Relaxed structures from a DFT study of the gas-phase abstraction Ti(CH3CH(CH3)O)4 + CH3 → Ti(CH3CH(CH3)O)3(CH3C(CH3)O) + CH4

They can include metastable forms and fragments. Learned potentials proposed many of the starting structures.

A free molecule (12 C, 27 H, 4 O and 1 Ti atoms, doublet), relaxed in ωB97X-D3(BJ):
44
pbc="F F F"
Ti -0.13 -0.489 -0.67
C -0.579 2.973 -1.473
H -0.211 3.115 -0.443
H -1.563 2.485 -1.419
H -0.699 3.964 -1.939
C 0.399 2.117 -2.269
H 0.01 1.99 -3.297
C 1.792 2.733 -2.346
H 2.473 2.074 -2.906
H 2.203 2.88 -1.334
H 1.758 3.711 -2.851
O 0.493 0.826 -1.699
C 2.054 1.048 1.66
H 1.284 0.993 2.445
H 1.699 1.73 0.87
H 2.969 1.473 2.101
C 2.32 -0.336 1.075
H 2.652 -1.008 1.888
C 3.385 -0.316 -0.016
H 3.54 -1.329 -0.418
H 4.345 0.053 0.38
H 3.068 0.34 -0.842
O 1.116 -0.885 0.565
C -2.168 1.609 1.854
H -1.103 1.791 2.073
H -2.745 1.756 2.781
H -2.5 2.353 1.114
C -2.357 0.195 1.315
H -3.429 0.04 1.09
C -1.902 -0.873 2.305
H -0.833 -0.749 2.536
H -2.478 -0.806 3.242
H -2.043 -1.877 1.878
O -1.66 0.062 0.09
C -2.387 -3.065 -0.879
H -2.717 -3.577 0.038
H -2.928 -2.111 -0.97
H -2.676 -3.7 -1.739
C -0.906 -2.833 -0.869
C 0.035 -3.89 -0.376
H 1.031 -3.463 -0.185
H -0.337 -4.349 0.553
H 0.147 -4.696 -1.128
O -0.423 -1.958 -1.784

The reactants' complex (13 C, 31 H, 4 O and 1 Ti atoms, doublet), relaxed in ωB97X-D3(BJ):
49
pbc="F F F"
Ti -0.351 0.017 0.751
C 1.673 -1.637 3.273
H 1.019 -1.232 4.06
H 1.09 -2.361 2.683
H 2.513 -2.164 3.753
C 2.179 -0.513 2.376
H 2.734 0.216 2.995
C 3.099 -1.013 1.266
H 3.999 -1.49 1.686
H 3.415 -0.176 0.624
H 2.575 -1.753 0.641
O 1.085 0.185 1.813
C -1.919 -2.509 -1.291
H -2.916 -2.129 -1.025
H -2.046 -3.41 -1.912
H -1.399 -1.741 -1.886
C -1.114 -2.828 -0.036
H -1.671 -3.566 0.571
C 0.26 -3.402 -0.367
H 0.166 -4.341 -0.937
H 0.825 -3.612 0.554
H 0.832 -2.683 -0.976
O -0.975 -1.667 0.763
C 0.501 1.963 -2.696
H 0.015 2.76 -2.113
H -0.258 1.484 -3.335
H 1.264 2.424 -3.343
C 1.13 0.936 -1.763
H 1.863 1.449 -1.113
C 1.83 -0.189 -2.518
H 1.106 -0.736 -3.143
H 2.289 -0.899 -1.814
H 2.622 0.212 -3.17
O 0.121 0.387 -0.934
C -3.554 0.728 -0.026
H -2.963 0.561 -0.942
H -3.689 -0.239 0.482
H -4.545 1.11 -0.32
C -2.837 1.714 0.89
H -3.455 1.872 1.794
C -2.599 3.061 0.216
H -1.976 2.925 -0.683
H -3.552 3.524 -0.087
H -2.081 3.747 0.902
O -1.602 1.18 1.327
C 1.328 3.458 0.752
H 2.203 4.054 0.485
H 0.347 3.726 0.356
H 1.421 2.599 1.419
